Computed values

diamond (C) containing 10^18.75 B atoms/cm³, synthesized in 10^−3 bar of hydrogen at 1700 °C and subsequently heat-treated at 575 °C; VASP (PBEsol with hybrid band edges) (remark: hydrogen from H2 or its compound with the anion, whichever gives it the lower chemical potential; in holes, at the solubility limit); common logarithm of the doping limit per cubic centimetre 17.76
La2MgPd2 in P4/mbm, (201) surface; DFT (r2SCAN); electron work function 2.95 eV
Br|Ge1Si1|CH3 at −1% strain with 23.5×10¹² electrons per cm²; Quantum ESPRESSO (PBE, charged gate); Stark-induced change in the band gap 67 meV; gate voltage 1.60 V; t_CET 1.40 nm
Mg4Cu3Sb4 in P-43m, (110) surface; DFT (r2SCAN); γ_surf 0.78 J m⁻²
IrAcLu in I4/mmm; DFT (r2SCAN); E_form -0.65 eV atom⁻¹
Na3GaF6 (sodium hexafluorogallate) in R3; DFT (r2SCAN); modulus of rigidity (G) 25 GPa; E 66 GPa
BaRu4B4 in P42/n; DFT (r2SCAN); density 8.25 g/cm3; energy relative to competing phases 74 meV per atom; atomization energy per atom 6.06 eV atom⁻¹; density of states at the Fermi level 0.73 per eV per atom
MgGeTeO6 in P-31c; r²SCAN+rVV10; B0 144 GPa